{"formula": "HfTi4N5", "sg": "Immm", "case": "(001) slab, 15.1 Å thick layer", "xc": "PBE", "density of states N(E) averaged over approximately E_F ± 0.2 eV [states/eV per atom]": 0.457}